DFT results

MgZnAl4O8 (space group F-43m), +3.6% biaxial strain in the (001) plane by HSEsol -> calculated minimum direct energy gap 5.867 eV
4H-carborundum by rev-vdW-DF2 -> calculated minimum direct energy gap 3.367 eV; vs experiment: SiC (cubic, F-43m): smallest direct gap = 6.0 eV (300 K)
CsCl-type rubidium bromide (space group Pm-3m) by GW (G0W0 from PBE) -> calculated minimum direct energy gap 6.472 eV; vs experiment: RbBr (rocksalt, Fm-3m): band gap = 7.4 eV
GaScY2N4 (space group P2/m) by DFT-r2SCAN -> calculated minimum direct energy gap 0.948 eV